Compound & System & Method & Remark & Result \\
\hline
amorphous SiO2 with 4.1 OH per nm² & band of the symmetric C-H stretch of CH3 bonded to N (3 modes per cell) at the reacting site after the step O-H* + Hf(NEtMe)4 → O-Hf(NEtMe)3* + HNEtMe, 1.5 nm² cell & r2SCAN+rVV10 & not checked against measurements; one small patch, and a learned potential made the glass; the product may have lower forms & IR band intensity per simulation cell (electric field along the surface normal) 94 km/mol \\
Si (001) (2×1 phase, H-capped elsewhere) & band of the umbrella of SiH3 bonded to Si (one mode per cell) at the reacting site after the step Si2H6(g) → Si2H5* + H* (at the two atoms of one dimer (bare Si and bare Si)), 2.4 nm² cell & PBEsol & not checked against measurements; the product may have lower forms; rough, from few k-points & IR intensity per cell summed over both in-plane directions 300 km/mol \\